First-principles data

[DD-r2SCANH with spin-orbit coupling] tetragonal rutile SnO2: calculated band gap = 4.07 eV; vs experimental value: band gap = 3.5 eV (n-type electrode)
[HSE06] Ba2CoH5 (space group No. 107): calculated band gap = 0.33 eV